Simulation summary

Q: What does r2SCAN give for tetragonal TiRh8 (I4/mmm)?
A: The bulk modulus is 265 GPa.

Q: What does r2SCAN+rVV10 give for Na2LiAsBr6 (R3)?
A: The mean electron mass is 4.10 electron masses.